Computed values

We ran optB88-vdW on monoclinic Sc₅In₂N₇ (space group C2/m) and found that its formation energy is -1.50 eV/atom.